Computed values

We ran r²SCAN on C<sub>3</sub>Hf<sub>2</sub>Sc<sub>2</sub> (C2/m) and found that its average imaginary part of the interband relative permittivity (800–2500 nm) is 17.
We ran r²SCAN on Ge<sub>3</sub>Ir<sub>4</sub>RhY<sub>2</sub> (P-4m2) and found that its average imaginary part of the interband relative permittivity (800–2500 nm) is 33.
When GePt<sub>5</sub> (P-1) is calculated with r²SCAN, the average imaginary part of the interband relative permittivity (800–2500 nm) is 49.
We ran r²SCAN on CoNi<sub>4</sub>Pd<sub>3</sub> (I4/mmm) and found that its average imaginary part of the interband relative permittivity (800–2500 nm) is 47.
When Ga<sub>5</sub>PtRu<sub>4</sub> (P4/mmm) is calculated with r²SCAN, the average imaginary part of the interband relative permittivity (800–2500 nm) is 19.
We ran r²SCAN on Au<sub>11</sub>Sr<sub>3</sub> (Immm) and found that its average imaginary part of the interband relative permittivity (800–2500 nm) is 44.
When Ti3Ta2MoB4 (Amm2) is calculated with r²SCAN, the average imaginary part of the interband relative permittivity (800–2500 nm) is 29.
We ran r²SCAN on AgAl<sub>3</sub>Ge<sub>2</sub>Sr<sub>3</sub> (P-62m) and found that its average imaginary part of the interband relative permittivity (800–2500 nm) is 26.
We ran r²SCAN on Al<sub>2</sub>Ga<sub>3</sub>Sc<sub>3</sub> (Cmcm) and found that its average imaginary part of the interband relative permittivity (800–2500 nm) is 39.
We ran r²SCAN on Ge<sub>3</sub>MgRh<sub>4</sub>Y<sub>2</sub> (P-4m2) and found that its average imaginary part of the interband relative permittivity (800–2500 nm) is 33.
When CTaV<sub>3</sub> (Pnma) is calculated with r²SCAN, the average imaginary part of the interband relative permittivity (800–2500 nm) is 43.
When AlTi<sub>6</sub>Zn<sub>5</sub> (Cmmm) is calculated with r²SCAN, the average imaginary part of the interband relative permittivity (800–2500 nm) is 30.
We ran r²SCAN on Pd4CuIn (C2/m) and found that its average imaginary part of the interband relative permittivity (800–2500 nm) is 26.
When NbRuTa<sub>2</sub> (P4/mmm) is calculated with r²SCAN, the average imaginary part of the interband relative permittivity (800–2500 nm) is 46.
When F<sub>3</sub>HgIn<sub>3</sub> (P2<sub>1</sub>/m) is calculated with r²SCAN+rVV10, the average imaginary part of the interband relative permittivity (800–2500 nm) is 11.
We ran r²SCAN on AlNb<sub>5</sub>Ru<sub>6</sub> (Immm) and found that its average imaginary part of the interband relative permittivity (800–2500 nm) is 38.